{"formula": "Zn3Ag", "sg": "No. 44", "xc": "PBE+D3(BJ)", "electronic density of states near the Fermi level (within about 0.4 eV) [states/eV per atom]": 0.212}
{"formula": "BaPb3", "sg": "No. 166", "xc": "DFT-r2SCAN", "electronic density of states near the Fermi level (within about 0.4 eV) [states/eV per atom]": 0.437}
{"formula": "Cu3Sn", "sg": "P63/mmc", "xc": "DFT-PBEsol", "electronic density of states near the Fermi level (within about 0.4 eV) [states/eV per atom]": 0.264}
{"formula": "CaSnPb2", "sg": "No. 123", "xc": "DFT (LDA)", "electronic density of states near the Fermi level (within about 0.4 eV) [states/eV per atom]": 0.405}
{"formula": "Pt2Pd", "sg": "No. 164", "xc": "DFT-PBE", "remark": "doubtful", "electronic density of states near the Fermi level (within about 0.4 eV) [states/eV per atom]": 1.571}
{"formula": "Ag", "case": "substitutional Pd (Pd_Ag), Pd doping level: 6.25%", "xc": "DFT-r2SCAN", "electronic density of states near the Fermi level (within about 0.4 eV) [states/eV per atom]": 0.268}
{"formula": "ordered Zr0.5Ti0.5Si", "sg": "No. 31", "case": "Hf atom occupying a Zr lattice site (Hf_Zr), with 12.5% hafnium and -3% equibiaxial strain parallel to (001) in the ordered crystal's frame", "xc": "DFT-PBE", "electronic density of states near the Fermi level (within about 0.4 eV) [states/eV per atom]": 0.359}
{"formula": "Pd2SiGe", "sg": "P21", "xc": "DFT-PBE", "remark": "doubtful: the average over energy may be far from the value at the Fermi level itself, and can even change the other way", "electronic density of states near the Fermi level (within about 0.4 eV) [states/eV per atom]": 0.336}
{"formula": "TiV4Si3", "sg": "No. 140", "xc": "DFT-PBE", "electronic density of states near the Fermi level (within about 0.4 eV) [states/eV per atom]": 0.851}
{"formula": "Ta2WMoC4", "sg": "No. 38", "xc": "revPBE", "electronic density of states near the Fermi level (within about 0.4 eV) [states/eV per atom]": 0.529}
{"formula": "Zr2TiPtSi4", "sg": "No. 6", "case": "As atom occupying a Si lattice site (As_Si) (site 2 of 4), with 6.25% arsenic and -2% equibiaxial strain parallel to (001) in the ordered crystal's frame", "xc": "DFT-PBEsol", "remark": "doubtful: the average over energy may be far from the value at the Fermi level itself, and can even change the other way", "electronic density of states near the Fermi level (within about 0.4 eV) [states/eV per atom]": 0.539}
{"formula": "InBP2", "sg": "No. 160", "xc": "SCAN", "remark": "doubtful: the average over energy may be far from the value at the Fermi level itself, and can even change the other way", "electronic density of states near the Fermi level (within about 0.4 eV) [states/eV per atom]": 0.048}
{"formula": "HfTeSe", "sg": "No. 156", "xc": "PBE+D3(BJ)", "electronic density of states near the Fermi level (within about 0.4 eV) [states/eV per atom]": 0.224}
{"formula": "Fe3CoPt5Ni3", "sg": "P2/m", "case": "Al substituting for Fe (next to 2 Co, 4 Ni and 6 Pt), 16.7% Al", "xc": "DFT-PBE", "electronic density of states near the Fermi level (within about 0.4 eV) [states/eV per atom]": 0.815, "spin polarisation of the electronic states near the Fermi level [%]": -40.98, "net spin magnetic moment per cell [μB]": 26.36, "largest local spin magnetic moment μ_spin [μB]": 3.175}
{"formula": "fluorite-type CoSi2", "sg": "Fm-3m", "case": "As substituting for Si, 1 in 16", "xc": "DFT-PBE", "electronic density of states near the Fermi level (within about 0.4 eV) [states/eV per atom]": 0.344}
{"formula": "LaVGe3", "sg": "No. 194", "xc": "LAK", "electronic density of states near the Fermi level (within about 0.4 eV) [states/eV per atom]": 0.423}
{"formula": "ordered Hf0.5Ti0.5N", "sg": "No. 59", "xc": "DFT-r2SCAN", "electronic density of states near the Fermi level (within about 0.4 eV) [states/eV per atom]": 0.324}
{"formula": "VCr2SeSTe4", "case": "neutral Cr-on-Te antisite (Cr_Te) (site 2 of 4) in a sheet, 27-atom simulation cell", "xc": "DFT-PBEsol", "remark": "not the ground state; doubtful", "electronic density of states near the Fermi level (within about 0.4 eV) [states/eV per atom]": 0.589, "spin polarisation of the electronic states near the Fermi level [%]": 18.72, "net spin magnetic moment per cell [μB]": 8.451, "largest local spin magnetic moment μ_spin [μB]": 2.513}
{"formula": "TiNbCuAl5", "sg": "No. 123", "case": "Hf atom occupying a Nb lattice site (Hf_Nb), 1 out of 4", "xc": "LAK", "electronic density of states near the Fermi level (within about 0.4 eV) [states/eV per atom]": 0.623}
{"formula": "WMoPt3Al7", "sg": "No. 149", "case": "Ga atom occupying a Pt lattice site (Ga_Pt) (site 2 of 3), Ga doping level: 16.7%", "xc": "DFT-PBE", "electronic density of states near the Fermi level (within about 0.4 eV) [states/eV per atom]": 0.495}
{"formula": "Sb", "sg": "C2/m", "case": "under +0.75% of biaxial strain in the (11-20) plane", "xc": "DFT-r2SCAN", "remark": "doubtful", "electronic density of states near the Fermi level (within about 0.4 eV) [states/eV per atom]": 0.153}
{"formula": "Hf2CN", "sg": "R-3m", "case": "P substituting for C, 6.25% P", "xc": "DFT-PBE", "electronic density of states near the Fermi level (within about 0.4 eV) [states/eV per atom]": 0.205}
{"formula": "Ni6AsP2", "sg": "P-6", "xc": "DFT-PBEsol", "electronic density of states near the Fermi level (within about 0.4 eV) [states/eV per atom]": 0.551, "mixing enthalpy with respect to P-62m Ni2P and P-62m Ni2As [meV/atom]": -18.51}
{"formula": "Pt4Ag", "sg": "P-1", "xc": "DFT-PBEsol", "remark": "doubtful", "electronic density of states near the Fermi level (within about 0.4 eV) [states/eV per atom]": 1.161}